| formula | symmetry | method | energy of formation [eV/atom] |
|---|---|---|---|
| Sr₄FeO₅ (strontium iron oxide) | C2, No. 5 | r2SCAN+rVV10 | -2.61 |
| LuCCl | C2/m | r2SCAN+rVV10 | -1.48 |
| LiThTe₂ (lithium thorium telluride) | Fm3̄m, No. 225 | PBE | -0.89 |
| lutetium oxide bromide (LuOBr) | Pmmn, No. 59 | r2SCAN+rVV10 | -3.14 |
| intermetallic Ti₂Co₃Sn | P3̄m1, No. 164 | r2SCAN | -0.39 |
| BiMnF₈ (bismuth manganese fluoride) | Cmmm, No. 65 | r2SCAN+U | -2.25 |
| LiIrTe₄ (lithium iridium telluride) | P2₁/c, No. 14 | r2SCAN | -0.47 |
| Ca₂HP | R3̄m, No. 166 | PBE | -0.83 |
| Lu2Se3 | C2/m | r2SCAN+rVV10 | -2.03 |
| intermetallic LuCo₂ | I4₁/amd, No. 141 | r2SCAN | -0.20 |
| eta-carbide CNb₄Ni₂ | - | r2SCAN+rVV10 | -0.40 |
| KRuIrO6 | P312 | r2SCAN | -1.10 |